First-principles data

## α-cristobalite SiO2(101) with 4.9 single silanols per nm², C atom (in C6H19HfN4; bonded to 3 H and C; one of 2 alike) of the adsorbed product of the step O-Hf(NEtMe)3* + N2H4 → O-Hf(NEtMe)2(NHNH2)* + HNEtMe (earlier: Hf(NEtMe)4 binds at O-H and loses NEtMe as HNEtMe), coverage 0.61 per nm²
PBEsol ΔSCF on r2SCAN+rVV10 geometries results
remark: its lab check passed, but had no case like this; the product may have lower forms
EB(C 1s) (adsorbate-free surface E_vac = 0, calibrated to one experimental line): 289.94 eV